Calculated properties

We ran DFT-r2SCAN on the (11-20) face of Sc2SnN (R-3m) (thickness t = 6.5 Å) and found that its mean NN distance is 2.321 Å, its slab thickness between the outermost nuclei is 5.165 Å and its minimum distance between any two atoms is 2.067 Å.
We ran DFT-PBEsol on the (001) face of RhCo (C2/m) (thickness t = 8.6 Å) and found that its work function Φ is 4.79 eV.
When the (10-10) face of Ge2Si (P-3m1) (13.7 Å slab, dangling bonds saturated with H) is calculated with MS1, the electron affinity (EA) is 3.42 eV.
We ran vdW-DF3-opt2 on the point defect V_Ca^{0} in CaZnGe (P63/mmc) (24-site supercell) and found that its DOS within ~0.4 eV of E_F is 0.397 states/eV per atom.
We ran DFT-HSE06 on the point defect V_As^{0} in Rb2AsP2 (Fmmm) (30-site supercell) and found that its theoretical largest gap near E_F is 0.542 eV, its theoretical E_gap (HOMO-LUMO) is 0.542 eV, its total spin magnetic moment of the cell is 1 Bohr magnetons and its largest single-site spin moment (m_max) is 0.142 Bohr magnetons.
When a neutral Mn vacancy (next to 4 Mn and 8 Pd) in Mn3Pd4Zn (I4/mmm) (32-atom cell, from the pure elements) is calculated with DFT-PBEsol, the formation energy E_f is 1.60 eV.
When Ti7Co6 (R-3m) is calculated with DFT-PBEsol, the volume is 12.9 A^3/atom.
When the point defect V_Sb^{0} in In7As5Sb2 (Immm) (28-site supercell, all Δμ = 0 relative to the elemental phases) is calculated with DFT (LDA) (remark: doubtful: it includes the strain energy of another functional's geometry), the formation energy E_f is 0.44 eV.
When the (100) face of ordered Mg0.2Cd0.8O (I-4) (thickness t = 11.8 Å) is calculated with mTASK, the electron affinity (EA) is 4.43 eV.
When the (001) face of LaZr2Sn (Cmcm) (thickness t = 4.4 Å) is calculated with DFT-PBEsol, the mean NN distance is 3.011 Å, the slab thickness between the outermost nuclei is 2.092 Å and the minimum distance between any two atoms is 2.899 Å.
When the (11-20) face of PdAg (P-6m2) (thickness t = 8.4 Å) is calculated with BLYP (remark: doubtful: it includes the strain energy of another functional's geometry), the surface energy γ is 0.76 J/m².
We ran DFT-HSE06 on the (100) face of CASN (P21) (thickness t = 9.8 Å) and found that its electron affinity (EA) is 1.07 eV.
When Ti6Ga2C (Fm-3m) is calculated with DFT-PBEsol, the volume is 14.8 A^3/atom.
When the point defect Cd_Mg (next to 4 Ir, 4 Li and 6 Mg) in Li2MgIr (P-43m) (on 1 of 8 sublattice sites) is calculated with PET-OMat-S (machine-learned potential), the substitution energy E_sub is 0.46 eV.
We ran DFT-HSE06 on Cs3RbOBr2 (Immm) and found that its energy of mixing ΔE_mix (reference states: Rb4OBr2 and Cs4OBr2, both in space group I4/mmm) is -10.24 meV/atom.
When a two-dimensional (2D) nanosheet of VSn3SSe7 (Pm) (1-layer slab) is calculated with rVV10, the magnetization M is 0.05 μB/atom.
We ran HSE12s on dimanganese nitride (P-31m) and found that its largest single-site spin moment (m_max) is 3.262 Bohr magnetons. Experimentally, Mn2N (orthorhombic, Pbcn) has an ordered moment of 1.6 μB (for Mn, 120 K).
When the point defect V_Ta^{0} in Ta2WCo9 (P4/mmm) (48-site supercell) is calculated with DFT-r2SCAN, the near-E_F spin polarization is -64.53 % and the largest single-site spin moment (m_max) is 1.352 Bohr magnetons.
We ran SCAN+rVV10 on a neutral Ru vacancy (next to 4 Al, 3 Ta and 1 Ti) in Ti2TaRu6Al3 (P-3m1) (36-atom cell, from the pure elements) (remark: doubtful: it includes the strain energy of another functional's geometry) and found that its formation energy E_f is 2.92 eV.
We ran BLYP on the (10-10) surface of MgSc2SnO6 (P-3m1) (11.6 Å film) and found that its E_vac − E_VBM is 5.04 eV.
When the (10-10) surface of TiNiSi (P-62m) (15.7 Å film) is calculated with DFT-r2SCAN, the surface energy γ is 2.75 J/m².
We ran DFT-HSE06 on In2AlGa5P6Sb2 (Pm) (remark: doubtful: it includes the strain energy of another functional's geometry) and found that its energy of mixing ΔE_mix (reference states: InAl3P3Sb and InGa3P3Sb, both in space group R3m) is 12.82 meV/atom.
We ran DFT-PBEsol on a thin film exposing the (001) face of Y2Pt6Al (approximately 12 Å thick, indexed in the unit cell of the ordered structure) and found that its lattice parameter a is 5.543 Å, its lattice parameter b is 9.517 Å, its mean NN distance is 2.559 Å and its thickness between the outermost atoms is 9.629 Å.
When the point defect Bi_Hf^{0} (site 1 of 2) in Hf4SnC2Bi (P-6m2) (32-site supercell) is calculated with HISS, the DOS within ~0.4 eV of E_F is 0.320 states/eV per atom.
We ran rev-vdW-DF2 on the point defect Mg_In (site 2 of 2) in In3Te4 (R-3m) (on 1 of 12 sublattice sites) (remark: doubtful) and found that its DOS within ~0.4 eV of E_F is 0.262 states/eV per atom.
When a vanadium atom occupying a Cr lattice site in PdCrO4 (I41md) (on 1 of 4 sublattice sites) is calculated with DFT-r2SCAN, the DOS within ~0.4 eV of E_F is 0.259 states/eV per atom, the near-E_F spin polarization is 91.87 %, the total spin magnetic moment of the cell is 7 Bohr magnetons and the largest single-site spin moment (m_max) is 2.040 Bohr magnetons.
When the (100) surface of KScRu2O6 (Imm2) (8.4 Å film) is calculated with DFT-r2SCAN, the work function Φ is 4.52 eV.
We ran DFT-HSE06 on the point defect Cd_Al in delta-lithium aluminate (on 1 of 10 sublattice sites) and found that its substitution energy E_sub is 8.77 eV.
When the (11-20) face of MnHgTe2 (R-3m) (thickness t = 7.6 Å) is calculated with BEEF-vdW (remark: doubtful: it includes the strain energy of another functional's geometry), the surface energy γ is 0.32 J/m².
We ran GAM on the (010) face of Sr3Cu2O5 (Immm) (thickness t = 3.9 Å) and found that its E_vac − E_VBM is 3.67 eV.
We ran DFT-PBEsol on the point defect V_Ti^{0} (site 2 of 3) in Ti4CoCu3 (I4mm) (32-site supercell, all Δμ = 0 relative to the elemental phases) and found that its formation energy E_f is 2.50 eV.
We ran DFT-r2SCAN on the (001) face of ullmannite-type IrSbSe (thickness t = 9.3 Å) and found that its electron affinity (EA) is 4.71 eV.